First-principles data

We ran DFT (r2SCAN) on Ni2Be9B [R3m] and found that its V/N is 7.8 Å³/atom.

When Li6NpO6 [R-3m] is calculated with DFT (r2SCAN), the V/N is 11.3 Å³/atom.

We ran HSEsol on Cs3Sn3SiCl13 [Pm] and found that its V/N is 36.5 Å³/atom.

When NaGaS2 [Pna21] is calculated with DFT-PBE, the V/N is 24.1 Å³/atom.